ThOsSi₃ (100) surface (I4mm), 10.5 Å thick film by HSE06 (remark: doubtful: it includes the strain energy of another functional's geometry) → surface formation energy 1.69 J m-2
LaTaSi3, (11-20) film, about 9 Å thick (on the ordered crystal's own axes) by PBEsol → E_vac − E_F 4.39 eV
Co₄InO₈ (001) surface (F-43m), 12.2 Å thick film by r2SCAN (remark: doubtful: the run may have ended in a false, metastable or unconverged electronic or spin state) → DOS within ~0.2 eV of E_F 0.582 states/eV per atom, spin polarisation of the electronic states near the Fermi level 1.25 %
chalcopyrite CuBSe₂, germanium at the copper position, 1 out of 10 by LDA → total magnetic moment per cell 0.926 μB, highest spin magnetic moment among all atomic sites 0.500 μB
YbNiGa (001) surface (Pnma), 14.7 Å thick film by PBEsol → DOS within ~0.2 eV of E_F 1.546 states/eV per atom
Ga₇As₂Sb₅ (Cm), tin at the antimony position (site 5 of 5), 1 out of 15 by HSE06 (remark: doubtful: it includes the strain energy of another functional's geometry) → substitution energy 1.02 eV
Y2PtTe, (11-20) film, about 12 Å thick (on the ordered crystal's own axes), with Pd for the outermost Pt by r2SCAN → theoretical band-gap energy 0.00 eV
PdGa₄Al (I4/mcm) by HSE06 → E_form -0.34 eV per atom